Simulation summary

When the (0001) surface of IrAg12Au7Zn8 [R3m] (slab: large) is calculated with r2SCAN, the adsorption energy of OH by r2SCAN is 0.53 eV, the adsorption energy of OOH by r2SCAN is 3.65 eV and the adsorption energy of OH less that of OOH by r2SCAN is -3.12 eV. We ran r2SCAN on Ni3Ga2Al [P-3m1] (slab: large) and found that its adsorption energy of OH by r2SCAN is -0.62 eV.